Within HSE06 on r²SCAN geometries, a Ga atom (bonded to 5 O; 3.53 Å from the defect) at an O vacancy (charge +2; the missing O was bonded to 3 In; nearest metals In at 2.3 Å, In at 2.5 Å, In at 2.7 Å, In at 3.2 Å and Ga at 3.5 Å) in amorphous InGaZnO4 (cooled at 270 K/ps) (remark: such values missed their lab check; a learned potential made the glass; the sign means little, as η is near 1) is found to have a ⁷¹Ga QCC (C_Q) of 14.6 MHz.
gaseous MnCp(CO)2(NMe3) was studied in PBE0-D3(BJ), where its μ equals 4.62 D, its HOMO energy level equals -5.52 eV, its calculated HOMO–LUMO gap equals 5.13 eV, its vibrational zero-point energy equals 596.8 kJ mol⁻¹, its S°_298 equals 488 J/(mol K) and its harmonic IR peak position of the most intense band equals 1986 cm⁻¹.
An O atom (bonded to 3 Hf at 2.06 to 2.15 Å; 0.7 Å into the amorphous HfO2 from the interface) in a stack of a-HfO2-coated a-Al2O3 was studied in r²SCAN ΔSCF on HSE06 geometries (remark: atoms' shifts narrowly missed their lab check; one small model of the interface), where its ΔBE(O 1s) vs. the amorphous HfO2 interior mean equals 0.05 eV.
The reaction SiCl4(g) → SiCl3* + Cl* (dissociative adsorption; the two halves go to the two atoms of one dimer) at whichever two nearby dimer atoms give the lowest path (bare Si and bare Si) on 2×1 reconstruction of the clean Si(001) surface (periodic surface cell, 2.36 nm²) was studied in transition-state theory on HSE06-D3(BJ)//r²SCAN+rVV10 (remark: r2SCAN+rVV10 missed its lab check on barriers), where its log10[k(800 °C)/s⁻¹], starting from the adsorbed state equals 10.6 and its log10[k(1000 °C)/s⁻¹], starting from the adsorbed state equals 10.8.
Within ωB97M-V//PBE0-D3(BJ), the gas-phase reaction FeCp(SiH3)(CO)2 → Fe(SiH3)(CO)2 + Cp (remark: not checked against measurements; unsure, as CCSD(T) disagrees; a ground state's spin is unsure) is found to have a bond dissociation enthalpy, ΔH_298 of 413.7 kJ mol⁻¹, a ΔG_rxn at 298 K and 1 bar of 347 kJ mol⁻¹, a ΔG_rxn at 500 K and 1 bar of 301 kJ mol⁻¹ and a ΔG_rxn at 700 K and 1 bar of 256 kJ mol⁻¹.
a (001) superlattice of rutile TiO2 and HfO2 (2 and 1 cation planes in turn, stress-free, space group P21/c) was studied in DD-PBE0 on r²SCAN+rVV10 geometries (remark: not checked against measurements; the rutile cell can't hold a distortion that may lower it; functionals give different space groups), where its calculated Eg equals 3.6 eV.
Within r²SCAN+rVV10, one Li adatom on defective free-standing monolayer 1T-PtSe2 (one Pt vacancy) (landing site when arriving from above) (remark: this method missed its lab check) is found to have an out-of-plane position relative to the sheet center plane of 2.66 angstrom.
Within HSE06, H interstitial in amorphous Ga-Zn-O (Ga:Zn = 1:2) (N = 156 atoms, sample 5, EF − E_CBM = 0, with respect to ½H2) (remark: a learned potential made the glass; not checked against measurements) is found to have a formation energy E^f[X^q] of the lowest-energy site, q = +1 of -0.58 eV and a lowest formation energy over sites at charge -1, considering only hydride configurations at -1 of -0.25 eV.
Within r²SCAN, Zr at the Cu(111)‖3C-SiC(111) coincidence interface, SiC being Si-terminated (lowest-energy site, one solute atom per 0.72 nm², 13:9 surface unit cell match, twist angle 13.9°, SiC strain -1.4% and -1.4%) (remark: an idealized interface, with no sites tried inside the SiC) is found to have a smallest Zr-Cu spacing around the Zr solute of 2.59 angstrom, a smallest Zr-C spacing around the Zr solute of 2.60 angstrom, a smallest Zr-Si spacing around the Zr solute of 2.73 angstrom, a net atomic charge of the Zr solute (Bader) of 1.52 e, a Hirshfeld magnetic moment of the Zr solute of 0.00 μ_B and a Voronoi volume VV of solute Zr of 13.5 Å^3.
Sn-alloyed polar Pca2₁ HfO2 with Sn on 25% of cation sites (0 GPa, one Hf24Sn8O64 quasirandom supercell, spatially uniform +P to −P switching, cross-plane oxygen motion through Pbcm) was studied in HSE06 on r²SCAN+rVV10 geometries (remark: not checked against measurements), where its polarization reversal barrier equals 201.4 meV per formula unit.
An O atom (neighbours In at 2.14 Å (which has 6 O), In at 2.20 Å (5 O), In at 2.21 Å (6 O)) in amorphous In-Ga-Zn-O (In:Ga:Zn = 5:1:6) (pristine, quenched model 2, 1 eV broadening, energies calibrated against the measured ZnO peak) was studied in LAK with a full core hole on r²SCAN geometries (remark: not checked against measurements; a learned potential made the glass), where its σ_peak (O K-edge absorption, 1st of 2 peaks) equals 0.99 Mb and its maximum cross-section σ_max of O K-edge absorption peak 2 of 2 equals 0.96 Mb.
Si-O bond breaking by F⁻(aq) in SiO2 modeled as a Si(OSiH3)(OH)F-OSiH3 cluster (3 additional explicit water molecules, 1 M etchant, associative mechanism) was studied in PBE0-D3(BJ)/SMD//B3LYP-D4 (remark: this method missed its lab check), where its Δ‡G at 25 °C (greatest increase from the reactants or any preceding local minimum) equals 69.0 kJ mol⁻¹ and its log10 k (Eyring, per bond, k in s⁻¹, 25 °C, 1 M etchant) equals 0.7.
gaseous FeOBr (name: bromooxoiron) was studied in CCSD(T)//ωB97X-D3(BJ) (remark: not checked against measurements), where its vertical ionization potential equals 10.67 eV, its VEA equals 2.43 eV, its adiabatic electron affinity (EA_a) equals 2.49 eV and its negative-ion vertical detachment energy equals 2.60 eV.
PtPb in P63/mmc was studied in PBEsol, where its lattice parameter along the a axis equals 4.298 angstrom and its lattice parameter c equals 5.478 angstrom. Experiment gives PtPb (P63/mmc) a = 4.25, c = 5.46 Å (NiAs type (B8)).
Within PBE0-D3(BJ)//ωB97X-D3(BJ), the gas-phase dissociative electron attachment e⁻ + BMe2(OAc) → BMe(OAc)⁻ + CH3 (remark: not checked against measurements) is found to have a thermochemical threshold at 0 K of 2.92 eV.
Within HSE06, potarite (PdHg) in P4/mmm (r2SCAN structure) is found to have a G/A (ballistic) across (001) of 0.750 ×10¹⁵ S/m², a G/A (ballistic) across (100) of 0.588 ×10¹⁵ S/m², a G/A (ballistic) across (110) of 0.490 ×10¹⁵ S/m², a G/A (ballistic) across (101) of 0.593 ×10¹⁵ S/m² and a G/A (ballistic) across (111) of 0.576 ×10¹⁵ S/m².